Simulation summary

Formula & Case & Method & Remark & Relative Gibbs energy of TS2 (hydrogen transfer, 25 °C, separated reactants as zero) [kJ/mol] & TS3 free energy vs. free reactants (H transfer with Si-O bond rupture, 25 °C) [kJ/mol] \\
\hline
wet-chemical scission of the organosilicate low-k model compound Si(CH$_3$)$_2$(OH)–OSi(OH)$_3$ at its Si–O bond by HF combined with H$_3$PO$_4$ in aqueous medium & associative reaction path, 1 M etchant as a preformed complex, 3 added explicit waters & LC-ωPBE-D3(BJ)/SMD//B3LYP-D4 & this method missed its lab check; in ωB97M-V/SMD it lies below a neighboring minimum, so is no barrier from that side & 68.9 & 71.3 \\